When Y<sub>2</sub>AlGaN<sub>4</sub> (space group Pm, No. 6) is calculated with DFT (PBE), the calculated density is 4.631 g/cc, the mean nearest-neighbour (NN) spacing is 2.016 Å, the a is 6.555 Å, the lattice parameter b is 3.496 Å, the unit-cell parameter c is 10.34 Å and the β (conventional cell) is 90.13 deg. We ran DFT (PBE) on Zn<sub>5</sub>S<sub>4</sub>Se (space group R3m, No. 160) and found that its calculated density is 4.260 g/cc, its mean nearest-neighbour (NN) spacing is 2.366 Å, its a is 3.890 Å, its unit-cell parameter c is 47.67 Å and its average Zn-site bond length (4 nearest neighbors) is 2.383 Å.